Calculated properties

Compound & Symmetry & System & Functional & Result \\
\hline
TiHfO4 (001) surface & P-1 & - & r²SCAN & E_vac − E_VBM 8.1 eV \\
YbMgGe & Pnma & (210) surface & r²SCAN & surface formation energy 0.9 J/m2 \\
BiMoO4 & Cmcm & - & vdW-DF3-opt2 & formation energy -1.9 eV atom⁻¹ \\
Sc3As2Se & Immm & - & r²SCAN & magnetization M 0.0 μ_B/atom \\